Calculated properties

trigonal Pb2ZnSe2Te (P-3m1, no. 164) was studied in PET-MAD-S 1.6 (machine-learned potential), where its elastic stiffness constant C11 equals 54.84 GPa, its elastic stiffness constant C12 equals 59.70 GPa, its elastic stiffness constant C13 equals 40.78 GPa, its elastic stiffness constant C33 equals 90.01 GPa and its elastic stiffness constant C44 equals 22.97 GPa.
Within DFT (PBEsol), rhombohedral In7PAs4Sb2 (R3m, no. 160) (remark: doubtful) is found to have a c-axis κ_lat at 300 K of 7.027 W/(m·K).